First-principles data

* amorphous Si3N4 slab terminated by NH2 (4.3 nm⁻²) and NH (4.3 nm⁻²), surface Si atom (bonded to 3 N, and to F of the adsorbate; 1.8 Å below the adsorbate-free surface's top heavy atom; Si-N 1.73 to 1.76 Å, Si-adsorbate F 1.61 Å) beside reacted F2 (split into 2 × F (on Si)), at a coverage of 0.86/nm²: HSE06 ΔSCF on r²SCAN+rVV10 geometries (remark: its lab check passed, but had no case like this; one small patch, and a learned potential made the glass; the surface is metastable, as it has a lower form; other products may be lower) core-level Si 2p3/2 binding energy (from the vacuum level of the adsorbate-free surface, calibrated to one measured line) 105.96 eV, core-level Si 2p3/2 binding-energy shift (relative to the substrate's own line) 0.69 eV
* GaMe3 adsorbed on bare Si(100), with buckled dimers (p(2×2)), molecularly adsorbed at 0.85 per nm²: ωB97M-V//r²SCAN+rVV10 (remark: the same calculation in r2SCAN+rVV10 missed its lab check; at best metastable, as a reacted form is lower in r2SCAN+rVV10) adsorption energy (negative if bound) -0.52 eV
* TeO2Br2 → TeOBr2 + O (gas phase): r²SCAN-D4//ωB97X-D3(BJ) (remark: not checked against measurements) bond dissociation energy at 0 K 2.16 eV
* Al(N(CH3)2)F2/RhAl(110) (Al/Rh-terminated): RPBE//rev-vdW-DF2 (remark: the same calculation in rev-vdW-DF2 missed its lab check) adsorption energy (negative if bound) -1.25 eV, formation energy (against Al(s), CH4(g), NH3(g), HF(g) and H2(g)) -1.65 eV
* hexagonal BN, Zn_i defect: r²SCAN+rVV10 with HSE06 band edges (remark: a lower state may be missing; such peaks were too low in GaN) emission peak if radiative (electron capture at charge +1) 2.05 eV
* baddeleyite-type HfO2, (H_i–H_i) defect complex, total spin moment of 0 μB in the 0 charge state and 1 μB in the -1 charge state: HSE06 + one-dimensional multiphonon theory (remark: one charge is never the lowest (negative U); one vibration describes it poorly; from an extrapolated curve; such values missed their lab check badly, and real capture can be far faster) direct multiphonon capture cross-section at 300 K (electron capture at charge 0) 6.5e-22 cm², direct multiphonon capture cross-section at 450 K (electron capture at charge 0) 2.9e-19 cm², direct multiphonon capture coefficient at 300 K (electron capture at charge 0) 6.1e-15 cm³/s, activation energy of the capture cross-section near 300 K (electron capture at charge 0) 0.46 eV
* Ru(0001) with a quarter monolayer of atomic oxygen adsorbed at hcp hollows in a (2×2) arrangement, surface O atom (bonded to 3 Ru, and to Al of the adsorbate; 0.2 Å above the adsorbate-free surface's top heavy atom) beside reacted AlHMe2 (split into CH4Al (on O and Ru) and CH3 (on Ru)), at a coverage of 0.99/nm²: RPBE ΔSCF on r²SCAN+rVV10 geometries (remark: its lab check passed, but had no case like this; other products may be lower) core-level O 1s binding energy (from the Fermi level, calibrated to one measured line) 530.68 eV
* amorphous InGaZnO4 of low density (5.53 g/cm³), Ga atom (with a share of the trapped electrons; neighbours O at 1.92, 1.92 and 1.96 Å; nearest metal Zn at 2.51 Å; 1.74 Å from the defect) at an O vacancy (charge 0; the missing O was bonded to 1 In, 2 Ga and 1 Zn; nearest metals Zn at 1.5 Å, Ga at 1.7 Å, Ga at 2.3 Å, In at 2.4 Å and Ga at 3.7 Å): LAK ΔSCF on r²SCAN geometries (remark: not checked against measurements; a learned potential made the glass) core-level Ga 2p binding-energy shift (relative to its element's mean in the defect-free film) -0.24 eV
* amorphous Zr2Al2O7 with one added Mo atom, charge state q = +2, lowest-energy site per supercell, averaged over supercells: r2SCAN (remark: a learned potential made the glass) Bader charge of Mo 1.54 e, net spin moment 2 μB
* *CHCHO → *C2H2 + *O over W(110): optB88-vdW//rev-vdW-DF2 (remark: the same calculation in rev-vdW-DF2 missed its lab check) activation barrier from the adsorbed reactant 0.19 eV
* gaseous CF2ClCF2Cl⁺, doublet, much stretched, cation of: 1,2-dichlorotetrafluoroethane: ωB97X-D3(BJ) (remark: DFT may falsely share the charge between the ion's pieces) zero-point energy 0.677 eV, lowest harmonic wavenumber 37 cm-1, highest harmonic wavenumber 1411 cm-1
* SBr⁺ formation from gas-phase SOBr (e⁻ + SOBr → SBr⁺ + O + 2e⁻): B2GP-PLYP-D3(BJ)//ωB97X-D3(BJ) (remark: not checked against measurements) thermochemical threshold energy at 0 K 13.87 eV
* electron-induced dipolar dissociation of gaseous WCl5(NCO) into Cl⁻ and WCl4(NCO)⁺: PBE0-D3(BJ)//ωB97X-D3(BJ) (remark: not checked against measurements) thermochemical threshold energy at 0 K 7.05 eV
* CH2NH adsorbed on Mo/Si-terminated tetragonal MoSi2(110): r²SCAN+rVV10//rev-vdW-DF2 (remark: the same calculation in rev-vdW-DF2 missed its lab check on binding energies) harmonic free energy of adsorption at 10 Pa (200 °C) -1.03 eV, harmonic free energy of adsorption at 10 Pa (300 °C) -0.75 eV, harmonic free energy of adsorption at 10 Pa (400 °C) -0.47 eV
* amorphous In2O3 (a-In2O3), O atom (neighbours In at 2.09 Å (which has 4 O), In at 2.12 Å (5 O), In at 2.20 Å (7 O), In at 2.54 Å (5 O); 2.68 Å from the defect) at interstitial H (charge -1; as H on metal; nearest metals In at 1.9 Å, In at 1.9 Å, In at 2.7 Å, In at 2.7 Å and In at 3.4 Å): r2SCAN (remark: such values missed their lab check; a learned potential made the glass; usually not the lowest form at this charge; includes a lasting rearrangement of the glass) quadrupole coupling C_Q of ¹⁷O 2.06 MHz, field-gradient asymmetry η 0.47
* Si-terminated IrSi(011) slab (axes b < a < c) carrying adsorbed C2H6: rev-vdW-DF2 (remark: this method missed its lab check on binding energies) harmonic free energy of adsorption at 10 Pa (200 °C) 0.69 eV, harmonic free energy of adsorption at 10 Pa (300 °C) 0.88 eV, harmonic free energy of adsorption at 10 Pa (400 °C) 1.06 eV
* AlTi in P4/mmm, bound S–vacancy pair, with the vacancy on the Ti site,, S coordinated by 4 Ti and 8 Al, vacancy formation energy included, S referenced to S2 gas and removed Ti to elemental Ti: PBEsol on rescaled r²SCAN geometries (remark: not checked against measurements; run without spin, though r2SCAN would give the crystal moments) solution energy (without zero-point energy) -0.97 eV, solution energy (with zero-point energy from r2SCAN) -0.95 eV
* substitutional Ti on Si sites at the (011) twin boundary in C54 TiSi2, solute loading 0.88 atoms nm⁻², a the shortest axis, c the longest: PBEsol + Landauer transport (remark: the same calculation in r2SCAN missed its lab check on pure metals' clean boundaries; may not be converged) specific resistance added to the clean boundary's 0.266 fΩ m², specific resistance 1.05 fΩ m², mean electron reflection probability 39.1 %, Landauer conductance per area 0.3725 ×10¹⁵ S/m²
* TiN(111)/o-Hf0.5Zr0.5O2/TiN(111) capacitor, O atom (bonded to 2 Hf at 2.13 to 2.62 Å and 3 Ti at 2.17 to 2.19 Å; 1.3 Å outside the electrode's outer plane that the polarization points away from) in a stack: LAK ΔSCF on r²SCAN geometries (remark: atoms' shifts narrowly missed their lab check; one small model of the interface; the stack's own moments are left out; the oxide's binding energies are probably too high) core-level O 1s binding energy (from the Fermi level, calibrated to one measured line) 531.40 eV
* alpha-Al2O3, As_Al defect, in the q = +2 charge state: PBEsol distance from As to O (the 3 nearest O) 1.82 Å, stretching force constant between As and O (the 3 nearest O) 10.9 eV/Å², distance from As to O (the 4th to 6th nearest O) 1.90 Å, stretching force constant between As and O (the 4th to 6th nearest O) 5.2 eV/Å²
* alpha-quartz SiO2 in P3_221, P_O defect, in the q = -1 charge state: r2SCAN (remark: such values missed their lab check; the frozen core may make Si's shifts 10 to 20% too large) initial-state Si 2p binding-energy shift from the perfect crystal (one atom 2.1 Å from the defect's centre, the lower in value of 2 sorts there) -1.76 eV, initial-state Si 2p binding-energy shift from the perfect crystal (one atom 2.1 Å from the defect's centre, the higher in value of 2 sorts there) -1.67 eV, initial-state Si 2p binding-energy shift from the perfect crystal (one atom 3.0 Å from the defect's centre) -0.71 eV, initial-state Si 2p binding-energy shift from the perfect crystal (one atom 3.4 Å from the defect's centre) -0.82 eV
* AlN (wurtzite), Zn content 12.5% and Mo content 4.17% of cation sites, cell and ions relaxed to zero stress, one Al40Zn6Mo2N48 SQS cell, single ferroelectric domain: HSE06 (remark: not checked against measurements) piezoelectric constant e33 1.53 C/m², piezoelectric constant e31 -0.54 C/m², piezoelectric constant e15 -0.27 C/m², piezoelectric constant e31,f of a clamped film -1.06 C/m²
* the gas-phase reaction TeHI → Te + HI: transition-state theory on PBE0-D3(BJ) (remark: not checked against measurements; the products need a change of spin) log10 of the high-pressure rate constant in s⁻¹ (200 °C) -4.5, log10 of the high-pressure rate constant in s⁻¹ (300 °C) -1.4, log10 of the high-pressure rate constant in s⁻¹ (400 °C) 0.8
* organosilicate glass (SiCOH) with one methyl group to three Si (modelled as Si30C10O55H30), one Kr atom, at one cell's lowest site, centred 3.22 Å from the nearest atom of the undisturbed glass, closest contact Kr to H 3.28 Å: r²SCAN on r²SCAN+rVV10 geometries (remark: not checked against measurements; the glass is a bond-switching model) solution energy (from the free gas, negative if bound) -0.10 eV